DFT results

ScNi4Ag (No. 216); DFT-r2SCAN; formation energy: -0.27 eV per atom
C3H6BiN9O (No. 14); r²SCAN+rVV10; formation energy: 0.09 eV per atom
Sr2Pd4Zn5 (No. 69); DFT-r2SCAN; formation energy: -0.56 eV per atom
C8H20ClCrNO3 (No. 5); r²SCAN+rVV10; formation energy: -0.41 eV per atom
Ta5Sn (No. 65); DFT-r2SCAN; formation energy: -0.05 eV per atom
Ca2CuAu3Sn4 (No. 115); DFT-r2SCAN; formation energy: -0.45 eV per atom
Y6SbP3Se2 (No. 12); DFT-r2SCAN; formation energy: -1.90 eV per atom
MgAlCm3S7 (P63); DFT-r2SCAN; formation energy: -1.97 eV per atom